r2SCAN+rVV10 predicts that Li2CrSe2 in I-42d has a crystallographic density D_x of 3.48 g cm⁻³, a decomposition energy (negative if stable) of 186 meV per atom, a cohesive energy of 3.45 eV per atom and an electronic density of states at the Fermi level N(E_F) of 0.39 per eV per atom.